With DFT-PBEsol, we obtain for Ni replacing Co (NiCo) in ZrCo₂Zn [Fm3̄m, #225] (1 in 16) a substitution energy of -0.14 eV.
Calculations on Li replacing Ga (LiGa) in Y₂CuGa [P4/mmm, #123] (1 in 8) with DFT-PBEsol yield a substitution energy of 1.18 eV.
With r2SCAN+rVV10, we obtain for Pb substituting for Ga in Ga2Si2O7 [P21/c] (1 in 8) a substitution energy of 3.60 eV.
Calculations on Ni replacing Pt (NiPt) (site 3 of 3) in Pt₅Au [P4/mmm, #123] (1 in 20) with DFT-PBEsol yield a substitution energy of -0.16 eV.
Calculations on Pt replacing Cu (PtCu) in PdCu₂In [P4/mmm, #123] (1 in 16) with DFT-PBEsol yield a substitution energy of -0.69 eV.
With DFT-HSE06, we obtain for Si replacing Ge (SiGe) in HgGeSb₂ [I4̄2d, #122] (1 in 10) a substitution energy of 0.17 eV.
Calculations on Se replacing O (SeO) (site 1 of 4) in gallium orthoniobate (GaNbO₄) [C2/m, #12] (1 in 24) with DFT-r2SCAN yield a substitution energy of 5.14 eV.
With r2SCAN+D3(BJ), we obtain for Mo replacing P (MoP) in copper selenophosphate (Cu₃PSe₄) [I4̄2m, #121] (1 in 5) a substitution energy of -0.45 eV.
With r2SCAN+SOC, we obtain for Te replacing Sb (TeSb) in In₄N₂PSb [Amm2, #38] (1 in 4) (remark: doubtful: it includes the strain energy of another functional's geometry) a substitution energy of -0.62 eV.
Calculations on Os replacing Ru (OsRu) in filled skutterudite BaRu₄Sb₁₂ (1 in 8) with DFT-PBEsol yield a substitution energy of 0.72 eV.
Calculations on Pb replacing Sn (Pb_Sn) in V₃Sn [P4/mmm, #123] (1 in 8) with OFR2 (remark: doubtful: it includes the strain energy of another functional's geometry) yield a substitution energy of 1.14 eV.
Calculations on In replacing Zn (InZn) (site 1 of 2) in monoclinic zinc diphosphide (1 in 8) with rMS-RPBEl (remark: doubtful: it includes the strain energy of another functional's geometry) yield a substitution energy of 1.36 eV.